| compound | space group | theory | average QTAIM atomic volume of Cs [Å3] | average QTAIM atomic volume of Cu [Å3] | average QTAIM atomic volume of P [Å3] |
|---|---|---|---|---|---|
| Cs3Cu3P2 | R-3m | r²SCAN+rVV10 | 35.0 | 19.6 | 29.8 |